r²SCAN+U predicts that FeNa₅F₈ in No. 65 has a computed band gap of 3.79 eV.
r²SCAN+rVV10 predicts that CdBaCl₄ in No. 125 has a hole mass (in the ab plane) of 9.8 m_e and a hole mass (along c) of 4.6 m_e.
DFT-HSE06 predicts that Na2MnSnI6 in R3 has a computed band gap of 2.93 eV.
r²SCAN+rVV10 shifted to the HSE06 gap predicts that ThCaBr₆ in No. 51 has an onset of direct absorption at 1 per μm of 3.80 eV, a computed onset above band gap of 0.51 eV, an onset of direct absorption at 10 per μm of 4.11 eV, a direct absorption at 589 nm of 0.00 per μm and an efficiency of an ideal solar cell 0.5 μm thick by direct absorption of 0.4 %.
DFT-r2SCAN gives Ag2Au6Sb in Cmmm a states at the Fermi level per eV per atom of its element (Ag 4d) of 0.044, a states at the Fermi level per eV per atom of its element (Au 5d) of 0.087, a states at the Fermi level per eV per atom of its element (Sb 5s) of 0.047 and a states at the Fermi level per eV per atom of its element (Sb 5p) of 0.61.
r²SCAN+rVV10 shifted to the HSE06 gap predicts that TiTl₂S₄ in No. 61 has a computed onset above band gap of 0.02 eV, an onset of direct absorption at 10 per μm of 2.22 eV and an efficiency of an ideal solar cell 0.5 μm thick by direct absorption of 21.3 %.
DFT-r2SCAN predicts that La₂CS in No. 166 has a wavelength (dip in reflectance) of 510 nm and a reflectance (dip in reflectance) of 22 %.
DFT-r2SCAN predicts that In₂Pd₈As in No. 123 has a mean Bader basin volume (Pd) of 16.7 Å³, a mean Bader basin volume (In) of 14.7 Å³ and a mean Bader basin volume (As) of 14.2 Å³.
DFT-r2SCAN predicts that GaIn₂Au₈ in No. 71 has a resistivity times mean free path along worst axis of 16.6 ×10⁻¹⁶ Ω m².
r²SCAN+rVV10 gives CuPb₂O₂IBr in No. 8 a mean electron mass of 0.98 m_e.
DFT-r2SCAN gives Hf₂YN₃ in No. 164 an interband ε2 (3 eV) of 0.52 and an interband ε2 (5 eV) of 3.9.
DFT-HSE06 gives PdSO₄ in No. 9 a computed least direct gap of 3.09 eV and a computed band gap with spin-orbit coupling of 3.00 eV.